We ran r2SCAN meta-GGA on a Ga atom (bonded to 4 O; 3.33 Å from the defect) at an O vacancy holding one H (charge +1; as H on metal; the missing O was bonded to 1 In, 1 Ga and 1 Zn; nearest metals In at 2.1 Å, Zn at 2.4 Å, Ga at 3.3 Å, In at 3.5 Å and Zn at 3.7 Å) in a-InGaZnO4 at a low density of 5.24 g/cm³ (remark: such values missed their lab check; a learned potential made the glass; includes a lasting rearrangement of the glass) and found that its ⁷¹Ga QCC (C_Q) is 14.7 MHz and its quadrupolar asymmetry is 0.58.